Simulation summary

We ran CCSD(T)//ωB97X-D3(BJ) on the ionizing electron–CHF2CF2CH2F collision in the gas phase that yields the CHF2CF2 cation, a neutral CH2F fragment and 2 free electrons (parent molecule: 1,1,2,2,3-pentafluoropropane) and found that its thermodynamic threshold (T = 0 K) is 12.98 eV.
When the Si(NCO) + F⁺ + 2e⁻ channel in the electron ionization of gas-phase SiF(NCO) is calculated with B2GP-PLYP-D3(BJ)//ωB97X-D3(BJ) (remark: not checked against measurements), the thermodynamic threshold (T = 0 K) is 23.65 eV.
We ran r2SCAN-D4//ωB97X-D3(BJ) on the gas-phase ion-pair formation e⁻ + SiClBr2I → SiClBrI⁺ + Br⁻ + e⁻ (remark: not checked against measurements) and found that its thermodynamic threshold (T = 0 K) is 7.94 eV.
When the NiCl(PH3) + Cl⁺ + 2e⁻ channel in the electron ionization of gas-phase NiCl2(PH3) is calculated with CCSD(T)//ωB97X-D3(BJ) (remark: not checked against measurements), the thermodynamic threshold (T = 0 K) is 15.66 eV.
We ran CCSD(T)//ωB97X-D3(BJ) on the gas-phase dissociative ionization e⁻ + TiMeF2 → TiF2⁺ + CH3 + 2 e⁻ (remark: not checked against measurements) and found that its thermodynamic threshold (T = 0 K) is 10.75 eV.
We ran ωB97M-V//ωB97X-D3(BJ) on the gas-phase dissociative electron attachment e⁻ + MoO2(OH)2 → MoO2(OH)⁻ + OH (remark: not checked against measurements) and found that its thermodynamic threshold (T = 0 K) is 2.55 eV.
When the PCl2⁺ + F + 2e⁻ channel in electron ionization of gaseous PFCl2 is calculated with CCSD(T)//ωB97X-D3(BJ) (remark: not checked against measurements), the thermodynamic threshold (T = 0 K) is 13.58 eV.
When the gas-phase dissociative ionization e⁻ + Mo(vinyl)F5 → Mo(vinyl)F4 + F⁺ + 2 e⁻ is calculated with B2GP-PLYP-D3(BJ)//ωB97X-D3(BJ) (remark: not checked against measurements), the thermodynamic threshold (T = 0 K) is 20.46 eV.